Simulation summary

We ran HSE06-D3(BJ)//r²SCAN+rVV10 on the reaction C5H9O2* + H2O → tBuCOOH + OH* at a full inhibitor layer of pivalic acid (bound by tBuCOOH + OH* → C5H9O2* + H2O; 3.3 per nm²) on amorphous HfO2 with 6.7 OH per nm² (1.19 nm² cell) (remark: r2SCAN+rVV10 missed its lab check on layers' densities and losses; one patch of a glass that a learned potential made) and found that its energy change of reaction from isolated reactants to adsorbed products is -0.06 eV, its E(separated products) − E(separated reactants) is 0.83 eV and its byproduct desorption energy, E_des is 0.89 eV.
When a full inhibitor layer of phenol (bound by phenol → C6H5O* + ½ H2) on pristine (100) surface of TiN (1.78 nm² slab cell, inhibitor loading 5.6 molecules/nm²) is calculated with rev-vdW-DF2//r²SCAN+rVV10 (remark: r2SCAN+rVV10 missed its lab check on layers' densities and losses; its electronic state is in doubt), the mean reaction energy, ΔE_rxn, per molecule is -1.36 eV.